DFT results

Calculations on Cs (110) grown on HfMo2 (110) with r2SCAN+rVV10 yield a work of interfacial separation of 0.959 J/m^2, a smallest cross-interface atomic separation of 3.67 Å and a contact potential difference (CPD) of -2.02 eV. Calculations on Ti (10-11) grown on Sb2Se3 (100) with r2SCAN+rVV10 (remark: this method failed a lab check: work of separation) yield a work of interfacial separation of 2.81 J/m^2. Calculations on rhombohedral InSe (0001) grown on rhombohedral Al2O3 (0001) with r2SCAN+rVV10 yield a work of interfacial separation of 0.371 J/m^2, a smallest cross-interface atomic separation of 2.79 Å and an interfacial dipole shift of -0.294 eV. Calculations on LaCu2 (10-10) grown on La2TiO5 (001) with r2SCAN+rVV10 (remark: this method failed a lab check: work of separation) yield a work of interfacial separation of 1.58 J/m^2.